With HSE06, we obtain for substitutional F on the O site in amorphous Ga-Zn-O (Ga:Zn = 1:1) (remark: a learned potential made the glass; not checked against measurements; some of its traps are shallow in r2SCAN, and may ionise in a larger cell) a σ of ε(+1/-1) over sites of 0.22 eV.
Calculations on an O vacancy holding one H in amorphous In-Sn-Zn oxide (In:Sn:Zn = 4:1:1) with DD-PBE0 (remark: a learned potential made the glass; not checked against measurements; some of its traps are shallow in r2SCAN, and may ionise in a larger cell; leaves out sites that trap nothing; at some sites another trap is over 1 eV lower) yield a σ of ε(+1/-1) over sites of 0.35 eV and a spread (1σ) of the +1/-1 defect transition level over sites, once any downhill hop has occurred in each charge state of 0.33 eV.